DFT results

r2SCAN run on Bi₂SeO₆ (No. 68) finished: volume = 13.9 Å³/atom
PBEsol run on La2CoAlO6 (R-3) finished: lowest optical phonon at the zone centre (negative if imaginary) = 55.04 cm⁻¹
PET-MAD-S 1.6 (machine-learned potential) run on Ti₃Ta₅C₈ (No. 21), neutral C vacancy (VC) (site 3 of 3), 32-atom cell, from the pure elements finished: defect formation energy = 1.03 eV
r2SCAN run on MnCo2Si (P4/mmm), neutral Co vacancy, 32-atom cell (remark: doubtful: the average over energy may be far from the value at the Fermi level itself, and can even change the other way) finished: spin polarisation near the Fermi level = 57.00 %
PBEsol run on W₂Cu₂O₇ (No. 2) finished: energy of formation = -1.63 eV/atom
PBEsol run on ZnMo₃ (No. 223), neutral interstitial O (Oᵢ), 32-atom cell, Mo-rich finished: defect formation energy = 0.02 eV
PBEsol run on ordered Cd₀.₈Zn₀.₂S₀.₂Te₀.₈ (No. 8), Br on the Te site (BrTe) (site 2 of 4), 1 in 12 (remark: doubtful) finished: substitution energy = 0.29 eV
r2SCAN run on Cu₃Sc₂ (No. 139) finished: volume = 15.7 Å³/atom
PBEsol run on HfSSe, freestanding sheet finished: electron affinity = 5.11 eV
r2SCAN+D3(BJ) run on TaHf₃S₂TeSe₅ (No. 6) finished: energy of formation = -1.37 eV/atom
PBEsol run on Ba₂Ca₂SbBiS (No. 107) (remark: doubtful) finished: hole mass (harmonic mean over directions) = 0.188 m_e
PBEsol run on AlCo₂Ti₂ (100) surface (No. 127), 6.8 Å film finished: calculated band gap = 0.00 eV